formula & symmetry & case & observed & theory & remark & result \\
\hline
CsCl-type MnPd & - & (001) plane strained biaxially by +2.4%, remaining dimensions unchanged & unstrained MnPd (P4/mmm): band gap = 0 eV (metallic, no gap) & PBEsol+SOC & not the ground state & theoretical band-gap energy 0.0 eV \\
In₃Te₂ & R3̄m, No. 166 & - & - & PBEsol & - & density of states N(E) averaged over approximately EF ± 0.2 eV 0.339 states/eV per atom \\
NaAs₃O₄I₂ & Amm2, No. 38 & - & - & PBEsol & - & directionally averaged hole effective mass (harmonic mean) 0.544 mₑ \\
PtAg₃Cu₄ & Pmm2, No. 25 & (010) in-plane biaxial strain of +0.75% & - & AM05 & - & density of states N(E) averaged over approximately EF ± 0.2 eV 0.245 states/eV per atom \\
Ni₉ZnSb₂ & I4/mmm, No. 139 & 56% unlike-species pairs, I4/mmm ordering & - & r²SCAN & - & enthalpy of formation -0.1 eV/atom \\
CrRu₅Si₄ & P4/mmm, No. 123 & - & - & PBEsol & not the ground state & Debye temperature ΘD from the average sound velocity 534.4 K \\
CH7N7O4 & Pc & +3.6% biaxial strain in the (001) plane & - & LDA & doubtful & effective mass of electrons 8.30 mₑ \\
Ni₃Ga & I4/mmm, No. 139 & - & - & MS1 & - & V/N 11 Å³/atom \\
C₇H₁₃ClN₂O₅ & P2₁/c, No. 14 & +1.2% shear, axes [001] and [010] & - & rVV10 & - & effective mass of electrons 3.55 mₑ \\
9R perovskite BaSiO₃ & - & - & - & r²SCAN & - & C33 424.6 GPa; C44 76.46 GPa; Poisson's ratio from the Hill-averaged bulk and shear moduli 0.237; vL (polycrystal) 6.796 km/s; aggregate shear-wave velocity VS 3.991 km/s; Debye temperature ΘD from the average sound velocity 577.9 K \\
ZrCoSi & Pnma & +2.4% biaxial strain in the (010) plane & - & r2SCAN+rVV10 & - & density of states N(E) averaged over approximately EF ± 0.4 eV 0.672 states/eV per atom; E_strained − E_unstrained 15.89 meV per atom; avg. in-plane stress (+ = tension) 6.973 GPa \\
NiCo₆In & P4/mmm, No. 123 & - & - & PBEsol+DMFT & - & largest persistent d-electron local moment in the paramagnet 0.876 μB; maximum instantaneous local moment of a d shell 1.624 μB; ratio of the quasiparticle effective mass to the band mass 2.501 \\